Computed values

Within r²SCAN, CsZn2InTe4 [No. 40] is found to have a formation energy of -0.69 eV per atom.
Within r²SCAN, InCrHf2Se6 [No. 148] is found to have a formation energy of -1.18 eV per atom.
Within r²SCAN, YbAgAs [No. 189] is found to have a formation energy of -0.91 eV per atom.
Fe3InN [Pm-3m] was studied in r²SCAN, where its formation energy equals 0.01 eV per atom.
Within r²SCAN+rVV10, K5Au2AsO4 [No. 111] is found to have a formation energy of -1.28 eV per atom.
Ba8CaTe3O18 [C2/c] was studied in r²SCAN, where its formation energy equals -2.53 eV per atom.
Within GGA-PBEsol, PtRhO2 [No. 166] is found to have a formation energy of -0.57 eV per atom.
La2CuFeO6 [No. 148] was studied in r²SCAN+U, where its formation energy equals -2.60 eV per atom.
Rb2CuRhCl6 [No. 164] was studied in r²SCAN+rVV10, where its formation energy equals -1.45 eV per atom.
Within r²SCAN, NbV2 [No. 194] is found to have a formation energy of -0.06 eV per atom.
Within HSE06+D3, KBr3 [No. 166] is found to have a formation energy of -0.96 eV per atom.
Within r²SCAN, Tl2CdAs2Te5 [No. 160] is found to have a formation energy of -0.18 eV per atom.
Within r²SCAN, Ti4NbC4N [No. 166] is found to have a formation energy of -1.13 eV per atom.
MgAuSb [No. 186] was studied in GGA-PBE, where its formation energy equals -0.34 eV per atom.
Ni2P [Fm-3m] was studied in GGA-PBEsol, where its formation energy equals -0.57 eV per atom. Measurements on Ni2P (hexagonal, P-62m) find a formation enthalpy of -184.9 kJ/mol, or -0.6388 eV/atom (298 K).
Within r²SCAN+rVV10, AgScS2 [P3m1] is found to have a formation energy of -1.43 eV per atom.
Within r²SCAN, BiZr3F15 [No. 160] is found to have a formation energy of -3.72 eV per atom.
Within r²SCAN, CuAl [Pm-3m] is found to have a formation energy of -0.17 eV per atom. In experiments on CuAl (η2, C2/m), the formation enthalpy is -0.207 eV/atom.
La4N2S3 [No. 58] was studied in r²SCAN+rVV10, where its formation energy equals -2.24 eV per atom.
Within r²SCAN, Ag2Cd [No. 63] is found to have a formation energy of -0.06 eV per atom.
Within r²SCAN+rVV10, Na2ZnSnS4 [No. 82] is found to have a formation energy of -0.98 eV per atom.
Within GGA-PBEsol, SrZnGeS4 [I-4] is found to have a formation energy of -1.03 eV per atom.
Within r²SCAN+rVV10, TaTeSe [No. 8] is found to have a formation energy of -0.65 eV per atom.
Within r²SCAN, La2AsH3 [No. 164] is found to have a formation energy of -1.08 eV per atom.